formula	system	theory	remark	result
dimerized Si(100)-(2×1) with one terminal Si-H bond per dimer atom	etch step (*O)2(*SiH)SiF + HF(g) + H2O(g) → (*O)(*SiH)SiF2 + *OH + H2O(g) (HF breaking the Si-O back bond, with H2O as the proton's relay; O inserted in two of its back bonds), lateral cell size: 1.18 nm²	transition-state theory on rev-vdW-DF2//r2SCAN+rVV10	r2SCAN+rVV10 missed its lab check on barriers	log10 of the rate constant in s⁻¹ for reaction from the adsorbed state at 25 °C 0.5; log10 of the rate constant in s⁻¹ for reaction from the adsorbed state at 250 °C 5.2; log10 of the rate constant in s⁻¹ for reaction from the adsorbed state at 600 °C 7.6
otherwise clean Si(001)-2×1, with its top layer of Ge	reaction Cl* + H* → HCl(g) (recombinative desorption) at the two atoms of one dimer (Ge-Cl and Ge-H), 2.36 nm² cell	transition-state theory on RPBE//r2SCAN+rVV10	r2SCAN+rVV10 missed its lab check on barriers; the products lie above the transition state	log10(k/s⁻¹) at 400 °C 2.7; log10(k/s⁻¹) at 600 °C 5.1; log10(k/s⁻¹) at 800 °C 6.6; log10(k/s⁻¹) at 1000 °C 7.7
low-cristobalite SiO2(101) with 4.9 single silanol groups per square nanometre	reaction O-GaEt2* + H2O + H2O → O-GaEt(OH)* + C2H6 + H2O (co-reactant's ligand exchange; following O-H* + GaEt3 → O-GaEt2* + C2H6; the grafted Ga is bonded to one O and one OH of the surface), 1.63 nm² simulation cell	transition-state theory on RPBE//r2SCAN+rVV10	r2SCAN+rVV10 missed its lab check on barriers	log10 of the rate constant in s⁻¹ from the adsorbed state at 100 °C -0.3; log10 of the rate constant in s⁻¹ from the adsorbed state at 200 °C 2.4; log10 of the rate constant in s⁻¹ from the adsorbed state at 300 °C 4.1; log10 of the rate constant in s⁻¹ from the adsorbed state at 400 °C 5.3